Calculated properties

PET-OMat-S (machine-learned potential) run on AgS2 [Cc] finished: heat of formation = 0.04 eV/atom
r2SCAN run on IrN₂ [P2₁/c, No. 14] (remark: without LO-TO splitting) finished: ω_max(Γ) = 882 1/cm
LDA run on TaZnBi [I4/mmm, No. 139] finished: density of states N(E) averaged over approximately E_F ± 0.2 eV = 0.315 states/eV per atom
r2SCAN run on Sr₂Ni₂Ru₂Si₃Ge [C2, No. 5], biaxial ε_∥ = +1.5%, (001) plane finished: average volume per atom = 18.2 Å³/atom